DFT results

[LDA] InGaAl2N4 in P3m1, (11-20) surface, 4.9 Å film: electron affinity = 4.66 eV